a-InGaZnO4 cooled at a rate of 270 × 10¹² K/s, O atom (bonded to 1 Ga and 3 Zn at 1.82 to 2.35 Å), pristine structure from quench run 5; HSE06 on r2SCAN geometries (remark: such values missed their lab check; a learned potential made the glass); C_Q(¹⁷O): 3.45 MHz